| Compound | Space group | Theory | m_e* [m_0] |
|---|---|---|---|
| AcZnSnH | #156 | DFT-r2SCAN | 0.44 |
| Cs₂AgAlI₆ | #225 | r2SCAN+rVV10 | 0.16 |
| ScIn₂GaCl₆ | #225 | r2SCAN+rVV10 | 0.69 |
| CdZrBr₆ | #163 | r2SCAN+D4 | 2.33 |
| Ga₂Se₃ | #160 | r2SCAN+rVV10 | 0.30 |
| ordered InSe₀.₅S₀.₅ | #5 | r2SCAN+rVV10 | 0.25 |
| SrCaSe2S2 | F222 | DFT-r2SCAN | 0.45 |
| chalcopyrite ZnGeN₂ | - | DFT-r2SCAN | 0.20 |